Simulation summary

rev-vdW-DF2 gives the band of the bend of CH bonded to two C and Ru (mixed with the C-C stretch of CH bonded to two C and Ru; the 4th highest in wavenumber of 5 such; 2 modes per cell) at the reacting site before the step O-Ru(C5H5)* + HCOOH → O-Ru(O2CH)* + CpH (earlier: RuCp2 binds at O-H and loses Cp as CpH) on SiO2(101) (α-cristobalite, 4.9 single silanols/nm²) (cell area 1.6 nm²) (remark: such values missed their lab check in r2SCAN+rVV10) an intensity-weighted centroid of the harmonic frequencies of 968 cm⁻¹. rev-vdW-DF2 predicts that the band of the rock of CH3 bonded to C (mixed with the rock of CH2 bonded to two C; twist of CH2 bonded to two C; one mode per cell) at the reacting site after the step O-H* + Ru(EtCp)(dmpd) → O-Ru(EtCp)* + Hdmpd (dmpd = 2,4-dimethylpentadienyl) on hydroxylated m-HfO2(-111) with 2.3 terminal and 2.3 bridging OH groups per nm² (cell area 1.3 nm²) (remark: such values missed their lab check in r2SCAN+rVV10; the product may have lower forms) has an ω_harm of 1070 cm⁻¹. RPBE at r²SCAN's lattice gives a complex of Si substituting for Ga and a vacant As site (SiGa–VAs) in CuAu-I ordered InGaAs2 (In and Ga in alternate (001) planes (the real alloy is mostly random), charge 0, Cs symmetry, local vibrational mode: the 2nd highest of 3) a harmonic vibrational frequency (64-site supercell, single k-point) of 300 cm⁻¹. r²SCAN+rVV10 gives the band of the C-H stretch of CH bonded to two C and Ru (the lower in wavenumber of 2 such; one mode per cell) at the reacting site after the step Cu(acac)2 → Cu(acac)* + acac* on Ru(0001) with no preadsorbed species (cell area 1.0 nm²) (remark: such values missed their lab check in r2SCAN+rVV10; the product may have lower forms) an ω_harm of 3080 cm⁻¹, a Morse estimate of the anharmonic vibrational wave number of 2948 cm⁻¹ and a harmonic frequency ω of the deuterated analog (D for H) of 2267 cm⁻¹.